First-principles data

compound	symmetry	system	method	result
fluorite calcium fluoride	-	-0.75% uniaxial strain parallel to [110]	r²SCAN	energy relative to the unstrained structure 0.336 meV per atom; uniaxial normal stress (compression negative) -0.789 GPa
In2AlSbAs2	P3m1	+1.6% biaxial strain in the (0001) plane, other dimensions held	GGA-PBEsol	energy relative to the unstrained structure 5.494 meV per atom; mean biaxial stress (tension positive) 1.891 GPa
Hf2SnBaO6	No. 25	-0.8% (001) biaxial strain	r²SCAN	energy relative to the unstrained structure 1.813 meV per atom; mean biaxial stress (tension positive) -2.353 GPa
B3PAs2	No. 44	+2.4% (100) biaxial strain, out-of-plane dimension fixed	GGA-PBEsol	energy relative to the unstrained structure 17.45 meV per atom; mean biaxial stress (tension positive) 8.660 GPa
InScYN3	No. 156	-1% uniaxial strain parallel to [0001]	PET-OMAD-S (machine-learned potential)	energy relative to the unstrained structure 1.183 meV per atom; uniaxial normal stress (compression negative) -2.909 GPa
Al2Zr4CN	No. 164	+2.4% (0001) biaxial strain, out-of-plane dimension fixed	PET-OMAD-S (machine-learned potential)	energy relative to the unstrained structure 17.22 meV per atom; mean biaxial stress (tension positive) 6.596 GPa
Al6ScInN8	R-3m	-1% biaxial strain in the (0001) plane	GGA-PBE	energy relative to the unstrained structure 3.537 meV per atom; mean biaxial stress (tension positive) -6.198 GPa
PtSnSe4	-	2D slab, biaxial in-plane strain ε = +2%	r²SCAN	energy relative to the unstrained structure 8.812 meV per atom; mean in-plane stress (σxx + σyy)/2 (negative in compression) 1.745 N/m